First-principles data

| Crystal | Space group | Case | Functional | Longest Br bond length in the first coordination shell [angstrom] | out-of-plane strain ε_⊥ for the (001) orientation [%] |
|---|---|---|---|---|---|
| ordered RuCl2.5Br0.5 | Amm2 | -1.5% biaxial strain in the (001) plane | PBE+D3(BJ) | 2.481 | 0.942 |